DFT (LDA) predicts that Al2BiLaO6 (P-3m1) (in the LaYAl2O6 lattice) has a calculated lowest direct band-gap energy E_dir of 2.551 eV. DFT-PBEsol predicts that Co2Rh (Fd-3m) has a cell parameter a of 6.550 angstrom, a crystallographic density D_x of 10.44 g cm⁻³ and a mean NN distance of 2.449 angstrom. DFT-PBEsol predicts that Zn2Mn2HgSTe4 (P1) has an atomic volume of 27.9 A^3/atom. DFT-PBEsol predicts that Pd (palladium) (ε_biax = +1.5% in the (111) plane, all other strains zero) has a density of states within about 0.2 eV of the Fermi energy of 2.295 states/eV per atom, an average v_F of 2.877 10⁵ m/s, a strain energy E_s of 8.672 meV/atom and a mean in-plane stress σ_∥ (positive = tensile) of 6.041 GPa. DFT-PBEsol gives ordered Ba0.5Sr0.5O (P-6m2) (uniaxial [11-20] strain of +2%) a minimum optical phonon frequency ω_min at the Γ point (imaginary modes negative) of 96.01 cm^-1, a mean high-frequency relative permittivity of 4.364 and a polarization-averaged long-wavelength refractive index of 2.089. r²SCAN+rVV10 predicts that Bi2Te3 (C2) has an average electron effective mass of 0.12 m_e. In the lab, Bi2Te3 (tetradymite, R-3m) shows an electron mass of 0.58 m_e (density-of-states). DFT-PBEsol predicts that HgKTe (C2/m) has a minimum optical phonon frequency ω_min at the Γ point (imaginary modes negative) of 40.32 cm^-1. HSEsol gives GeCN2 (P6_3/mmc) a calculated bandgap energy of 0.77 eV.